DFT results

MACE-MPA-0 (machine-learned potential) gives Sc4GaC2Sb [#187] a compression modulus of 84 GPa.
DFT (PBEsol) predicts that Mg4Cd2Y3Ag3 [#44] has a compression modulus of 63 GPa.
SevenNet-l3i5 (machine-learned potential) gives Cd2BiSbO6 [#146] a compression modulus of 104 GPa.
DFT-LDA gives In2Al5P3Sb4 [R3m] a compression modulus of 62 GPa.